Computed values

## RbNaZnTe2 (C2/m)
DD-r2SCANH with spin-orbit coupling results
E_g^dir − E_g (DD-r2SCANH): 0.00 eV

## NaPaKr2Cl6 (P-3m1, no. 164)
DD-r2SCANH with spin-orbit coupling results
E_g^dir − E_g (DD-r2SCANH): 0.00 eV

## TlNbO3 (C2/c)
DD-r2SCANH with spin-orbit coupling results
E_g^dir − E_g (DD-r2SCANH): 0.04 eV

## ZnMoO4 (P2/c)
DD-r2SCANH with spin-orbit coupling results
E_g^dir − E_g (DD-r2SCANH): 0.02 eV

## YAgO2 (R-3m)
DD-r2SCANH with spin-orbit coupling results
E_g^dir − E_g (DD-r2SCANH): 0.53 eV

## Ca2AlTaO6 (P21/c)
DD-r2SCANH with spin-orbit coupling results
E_g^dir − E_g (DD-r2SCANH): 0.09 eV

## Li2PdCl6 (P-31m, no. 162)
DD-r2SCANH with spin-orbit coupling results
E_g^dir − E_g (DD-r2SCANH): 0.12 eV

## NaIF4 (I4/mcm, no. 140)
DD-r2SCANH with spin-orbit coupling results
E_g^dir − E_g (DD-r2SCANH): 0.00 eV

## Ca3(SeO3)2Cl2 (C2/m, no. 12)
DD-r2SCANH with spin-orbit coupling results
E_g^dir − E_g (DD-r2SCANH): 0.07 eV

## Ba2PbO3 (Cm, no. 8)
DD-r2SCANH with spin-orbit coupling results
E_g^dir − E_g (DD-r2SCANH): 0.24 eV

## PbBi2CdO6 (R3)
DD-r2SCANH with spin-orbit coupling results
E_g^dir − E_g (DD-r2SCANH): 0.04 eV

## zinc-blende GaAs
DD-r2SCANH with spin-orbit coupling results
E_g^dir − E_g (DD-r2SCANH): 0.00 eV

## RbTa(BO3)2 (R-3, no. 148)
DD-r2SCANH with spin-orbit coupling results
E_g^dir − E_g (DD-r2SCANH): 0.02 eV

## LaTaO4 (Cmc21)
DD-r2SCANH with spin-orbit coupling results
E_g^dir − E_g (DD-r2SCANH): 0.08 eV

## LiNbWO6 (R3, no. 146)
DD-r2SCANH with spin-orbit coupling results
E_g^dir − E_g (DD-r2SCANH): 0.04 eV

## Li5Ca9(BO3)7F2 (P1)
DD-r2SCANH results
E_g^dir − E_g (DD-r2SCANH): 0.00 eV